* Ga2Ru3Mn in No. 164, keeping the MnNi3Ga2 lattice: HSE06 (remark: without LO-TO splitting) highest zone-center phonon 291 cm⁻¹